First-principles data

hexagonal SnC (P63mc, hexagonal), Cu_i^×, 32-atom supercell, C-rich conditions by r²SCAN -> formation energy 3.89 eV
sulvanite-type Cu3VSe4, v_V^×, vs. pure elements, 32 atoms/cell by PET-OMat-S (machine-learned potential) -> formation energy 4.55 eV
K3P (P63/mmc), neutral K vacancy (11-fold site), 24-atom cell, K-rich by SCAN (remark: doubtful: it includes the strain energy of another functional's geometry) -> formation energy 0.81 eV
monoclinic ordered In0.6Al0.4P (Cm, monoclinic), V_Al^× (site 1 of 2), vs. pure elements, 30 atoms/cell by SevenNet-0 (machine-learned potential) -> formation energy 3.60 eV
filled skutterudite LaFe4P12, V_Fe^×, vs. pure elements, 34 atoms/cell by PBEsol -> formation energy 4.11 eV
cubic CoSbS (P213, cubic), V_Sb^×, vs. pure elements, 24 atoms/cell by PBEsol -> formation energy 2.91 eV
SnSi4C5 (P3m1), neutral H interstitial, 40-atom cell, from the pure elements by PBE -> formation energy 1.91 eV
hexagonal ordered W0.5Mo0.5S2 (P-6m2, hexagonal), Mo_i^×, vs. pure elements, 24 atoms/cell by vdW-DF2 (remark: doubtful: it includes the strain energy of another functional's geometry) -> formation energy 3.75 eV